Simulation summary

formula  space group  theory  remark  result
SrCoNO<sub>2</sub>  P4/mmm, #123  LDA  -  net spin moment 0.1 Bohr magnetons per atom
Sn5Ge3Si4  P3m1  PET-OMat-S (machine-learned potential)  without LO-TO splitting  highest Γ-point phonon frequency 419 cm-1